{"compound": "TePCl", "space_group": "P3m1", "method": "rev-vdW-DF2", "elastic constant C13 [GPa]": 19.45, "elastic constant C33 [GPa]": 40.94, "elastic constant C44 [GPa]": 17.77, "isotropic Poisson ratio (VRH)": 0.242}
{"compound": "niobium(II) sulfide (NbS)", "space_group": "I41md, no. 109", "method": "r²SCAN", "elastic constant C13 [GPa]": 124.0, "elastic constant C33 [GPa]": 279.5, "elastic constant C44 [GPa]": 101.0, "isotropic Poisson ratio (VRH)": 0.271, "polycrystalline longitudinal sound velocity [km/s]": 6.991, "polycrystalline transverse sound velocity [km/s]": 3.916}